With r2SCAN+rVV10, we obtain for an atomically thin sheet of Ge₃O₈Sn₅ (Pmm2, #25) (1-layer-thick film) a ΔEf of -1.28 eV atom⁻¹.